First-principles data

clean TiN (100) facet, MoOCl4 adsorbed on a full inhibitor layer of 3-hexyne (bound by hexyne → C6H9* + ½ H2; 2.8 per nm²), less one molecule per cell,, 1.78 nm² cell / rev-vdW-DF2//r²SCAN+rVV10 (remark: not checked against measurements; its electronic state is in doubt) / molecular adsorption energy (negative if bound) -4.37 eV
OH-terminated amorphous HfO<sub>2</sub> (6.7 OH nm⁻²), tetrakis(dimethylamido)hafnium adsorbed on a full inhibitor layer of phenylphosphonic acid (bound by PhPO3H2 + OH* → PC6H5O3* + H* + H2O; 3.3 per nm²), 1.19 nm² cell / HSE06-D3(BJ)//r²SCAN+rVV10 (remark: not checked against measurements; one patch of a glass that a learned potential made) / molecular adsorption energy (negative if bound) -1.06 eV